RPBE on r2SCAN geometries gives Pt migration by the vacancy mechanism in Ni3Si [Pm-3m] (on Ni's site, paired with a vacancy of Ni) (remark: not checked against measurements; an upper bound; activation energies built on it missed their lab check) a migration barrier (in all three dimensions) of 1.09 eV and a top of the highest hop in which the guest moves (above the lowest guest-vacancy pair) of 0.89 eV.
r2SCAN gives vacancy-mediated migration of nickel in AlCTi2 [P6_3/mmc, #194] (substitutional on the Al site, paired with V_Al) (remark: not checked against measurements; a lower path may be missing; activation energies built on it missed their lab check) a migration barrier (within the (001) plane) of 0.94 eV and a top of the highest hop in which the guest moves (above the lowest guest-vacancy pair) of 0.32 eV.
RPBE predicts that diffusion of the interstitial F in bulk CoSi2 (remark: the same calculation in r2SCAN missed its lab check; some host atoms leave their sites in the lowest form) has a migration barrier of 1.36 eV.
RPBE predicts that in-plane migration of the substitutional Ag plus Ru-site vacancy pair along the Σ3 (112)[1-10] symmetric tilt boundary of RuAl with the CsCl structure (remark: not checked against measurements; a path might leave an antisite behind) has a migration barrier (along [11-1]) of 3.00 eV, a migration barrier in the easiest direction minus the bulk's of 0.27 eV and a migration barrier in the easiest direction minus the bulk's, plus the segregation energy of -0.42 eV.
HSE06 predicts that Va_C-mediated Sb_C diffusion in C [Fd-3m, #227] (path: the lowest for long-range travel, charge -1) (remark: depends on the cell's size) has a migration barrier of 10.52 eV.
RPBE on r2SCAN geometries predicts that vacancy-mediated migration of cadmium in CNb [Fm-3m, #225] (substitutional on the Nb site, paired with V_Nb) (remark: not checked against measurements; the ideal crystal is unstable in this method; an upper bound; activation energies built on it missed their lab check) has a migration barrier (in all three dimensions) of 3.13 eV and a top of the highest hop in which the guest moves (above the lowest guest-vacancy pair) of 1.05 eV.
r2SCAN predicts that Ge migration by the interstitial mechanism in TiSi [Pnma] (axes b < c < a) (remark: not checked against measurements) has a migration barrier (along [010]) of 1.88 eV, a migration barrier (in all three dimensions) of 2.26 eV, a solution energy at the highest saddle (against bulk Ge) of 6.23 eV, an energy of the true interstitial above the lowest form, where it takes a host atom's site of 0.57 eV and a migration barrier as a true interstitial, never resting on a host atom's site of 1.31 eV.
PBEsol on r2SCAN geometries predicts that vacancy-mediated migration of hafnium in AlNi [Pm-3m, #221] (starting from an Hf_Ni–V_Ni pair, whose minimum-energy arrangement puts Hf on the Al sublattice) (remark: not checked against measurements; an upper bound; activation energies built on it missed their lab check) has a migration barrier (in all three dimensions) of 2.61 eV and a top of the highest hop in which the guest moves (above the lowest guest-vacancy pair) of 1.11 eV.
optB86b-vdW on r2SCAN geometries predicts that Mn migration by the vacancy mechanism in MoP [P-6m2] (on Mo's site, paired with a vacancy of Mo) (remark: not checked against measurements; activation energies built on it missed their lab check) has a migration barrier (within the (001) plane) of 3.72 eV, a upper bound on the migration barrier (in all three dimensions) of 5.22 eV and a top of the highest hop in which the guest moves (above the lowest guest-vacancy pair) of 1.80 eV.
RPBE on r2SCAN geometries predicts that interstitial chromium (Cr_i) diffusion in Zr [P6_3/mmc, #194] (remark: not checked against measurements; activation energies built on it missed their lab check) has a migration barrier (along [001]) of 0.07 eV.
r2SCAN+rVV10 predicts that diffusion of the interstitial O along the coincidence interface of NiAl(110) with two sheets of graphene (9:20 surface unit cell match, twist angle 30°, graphene strain 0.8% and -1.2%) (remark: the same calculation in r2SCAN missed its lab check; an idealized interface) has a migration barrier (along [001]) of 0.97 eV, a migration barrier (along [1-10]) of 0.96 eV, a migration barrier in the easiest direction minus the bulk's of 0.90 eV and a migration barrier in the easiest direction minus the bulk's, plus the segregation energy of -1.73 eV.
RPBE on r2SCAN geometries gives Mg migration by the vacancy mechanism in Nb4N3 [I4/mmm] (on Nb's site, paired with a vacancy of Nb) (remark: not checked against measurements; activation energies built on it missed their lab check) a migration barrier (within the (001) plane) of 3.37 eV, a upper bound on the migration barrier (in all three dimensions) of 4.22 eV and a top of the highest hop in which the guest moves (above the lowest guest-vacancy pair) of 2.28 eV.